formula & space group & method & CBM effective mass [m_e] \\
\hline
KLiSeF6 & P312 & r2SCAN meta-GGA & 1.90 \\
AgCrTiS4 & P2/m & r2SCAN meta-GGA & 0.51 \\
C15H20ClNO3 & P-1 & r2SCAN+rVV10 & 8.90 \\
Rb2PrPuO6 & Fm-3m & r2SCAN meta-GGA & 11.00 \\
C18H13FO2 & P21 & r2SCAN+rVV10 & 18.00 \\
CsAlPH & P63mc & r2SCAN meta-GGA & 0.46 \\
PbGaF5 & C2/c & r2SCAN meta-GGA & 0.70 \\
Mg2Al2S5 & P-3m1 & r2SCAN+rVV10 & 0.47 \\